Ca$_2$P$_2$S$_6$ (P2$_1$/c), substitutional Br on the S site (BrS), Wyck. 4e, frac. coords 0.38 0.01 0.76, defect's lowest-energy growth limit | r2SCAN with HSE06 band edges | formation energy with Fermi level at valence band top (charge +1) -0.54 eV | formation energy with Fermi level at valence band top (charge 0) 1.68 eV | formation energy with Fermi level at valence band top (charge -1) 3.97 eV
FeIr7 (Fm-3m), (111) surface, ending in 4 Ir over FeIr3 and, on the other side, ending in FeIr3 over 4 Ir | DFT-r2SCAN | mean surface energy 2.44 J/m² | mean tensile surface stress averaged over directions 4.2 N/m
MnNiAs (P$\bar{6}$2m), (0001) surface, Ni$_3$As$_2$ termination above Mn$_3$As | DFT-r2SCAN | work function 5.12 eV
YCrS$_3$ (Pnma), (121) surface, 3 S termination above S, from the bulk band edges | DFT-HSE06 | ionization potential 6.60 eV
m-HfO$_2$, complex of substitutional Lu on the Hf site and substitutional Ti on the Hf site (LuHf–TiHf) | PBE0 | transition level above valence band (+2/+1) 0.54 eV | transition level above valence band (+1/0) 0.69 eV | transition level above valence band (0/-1) 0.88 eV | transition level above valence band (-1/-2) 4.44 eV | transition level above valence band (-2/-3) 5.93 eV
LaIr$_2$Zn$_2$ (P4/mmm), Ir and Zn on each other's sites, charge: 0 | DFT-r2SCAN | energy to exchange two nearby atoms 0.82 eV
Fe$_2$MnAl (I4mm), dilute Si solute | DFT-r2SCAN (remark: it replaces Al) | heat of solution at saturation 0.26 eV | change of volume -3.6 Å³ per solute atom
SrGeO$_3$ (P2$_1$/c), (001) surface, SrO termination above O, from the bulk band edges | DFT-HSE06 | electron affinity 1.23 eV
cubic ZrOS, neutral O-site vacancy (VO), μ_O at the O-rich limit | DFT-r2SCAN | unrelaxed formation energy 6.09 eV | change of net moment 0.0 μB
AlF$_3$ (Cmcm), substitutional Cl on the F site (ClF), 16h site at (0.18, 0.11, 0.53), under the most favorable growth conditions for the defect | r2SCAN with HSE06 band edges | formation energy with Fermi level at valence band top (charge +2) -2.75 eV | formation energy with Fermi level at valence band top (charge +1) -1.50 eV | formation energy with Fermi level at valence band top (charge 0) 0.86 eV
MgGeN$_2$ (I$\bar{4}$2d), substitutional C on the N site (CN) | r2SCAN with HSE06 band edges | emission width at 300 K (hole capture at charge -1) 0.49 eV
TeSe$_2$ (R$\bar{3}$m), interstitial H atom (H$_\text{i}$), at the defect's most favorable μ limit | r2SCAN+rVV10 with HSE06 band edges | formation energy with Fermi level at valence band top (charge +1) 0.68 eV | formation energy with Fermi level at valence band top (charge 0) 1.09 eV | formation energy with Fermi level at valence band top (charge -1) 2.05 eV